AgZn2InS4 in I-4, temperature: 900, bands: hse06, carriers: holes, doping: 19 by derived from AMSET without the carriers' screening of phonons (r2SCAN's bands fitted to HSE06's, with spin-orbit coupling), and from the phonons' Boltzmann equation (r2SCAN) => ZT_max (p-type, T = 900 K, κ_ph scaled from 300 K) 0.903
CuHg2AlTe4 in Pmn21 by derived from AMSET without the carriers' screening of phonons (r2SCAN's bands fitted to HSE06's, with spin-orbit coupling), and from the phonons' Boltzmann equation (r2SCAN+rVV10) => ZT_max (p-type, T = 900 K, κ_ph scaled from 300 K) 1.565
Y₂Se₃ in #70 by derived from AMSET without the carriers' screening of phonons (r2SCAN's bands fitted to HSE06's, with spin-orbit coupling), and from the phonons' Boltzmann equation (r2SCAN+rVV10) => ZT_max (p-type, T = 900 K, κ_ph scaled from 300 K) 0.288
WMg₃N₄ in #31 by derived from AMSET without the carriers' screening of phonons (r2SCAN's bands fitted to HSE06's, with spin-orbit coupling), and from the phonons' Boltzmann equation (r2SCAN) => ZT_max (p-type, T = 900 K, κ_ph scaled from 300 K) 0.032
GaMg₂AgSe₄ in #121 by derived from AMSET without the carriers' screening of phonons (r2SCAN's bands fitted to HSE06's, with spin-orbit coupling), and from the phonons' Boltzmann equation (r2SCAN+rVV10) => ZT_max (p-type, T = 900 K, κ_ph scaled from 300 K) 0.59
BaH2 in Pnma by derived from AMSET without the carriers' screening of phonons (r2SCAN's bands fitted to HSE06's, with spin-orbit coupling), and from the phonons' Boltzmann equation (r2SCAN) => ZT_max (p-type, T = 900 K, κ_ph scaled from 300 K) 0.17
Zn₂CdMgTe₄ in #121 by derived from AMSET without the carriers' screening of phonons (r2SCAN's bands fitted to HSE06's, with spin-orbit coupling), and from the phonons' Boltzmann equation (r2SCAN+rVV10) => ZT_max (p-type, T = 900 K, κ_ph scaled from 300 K) 0.58
MgSiAsP in #24 by derived from AMSET without the carriers' screening of phonons (r2SCAN's bands fitted to HSE06's, with spin-orbit coupling), and from the phonons' Boltzmann equation (r2SCAN) => ZT_max (p-type, T = 900 K, κ_ph scaled from 300 K) 0.268